## VNbO5 (#31)
DFT (PBE) results
E_form: -2.5 eV per atom

## Fe4Sr2P3Br3 (#38)
DFT-LDA results
remark: doubtful: it includes the strain energy of another functional's geometry
E_form: -0.7 eV per atom

## WNbTaHf2C5 (#8)
PET-OMat-S (machine-learned potential) results
E_form: -0.6 eV per atom

## Ti2ZrHfSi3Ge (#6)
PET-OMAD-S (machine-learned potential) results
E_form: -0.8 eV per atom

## MgH2MoO5 (P-1)
DFT (PBE) results
E_form: -1.9 eV per atom

## Sn3Si5 (#8)
PET-MAD-S 1.6 (machine-learned potential) results
E_form: 0.2 eV per atom

## CdSnSb2 (P3m1)
DFT (PBEsol) results
E_form: 0.1 eV per atom

## BiSi2NbO8 (#119)
MACE-MPA-0+D3(BJ) (machine-learned potential) results
E_form: -2.5 eV per atom